{"compound": "Cs2Hf3Ge3WO16", "space_group": "Cm", "system": "(20-1) surface", "method": "r2SCAN", "surface energy σ [J m-2]": 0.80}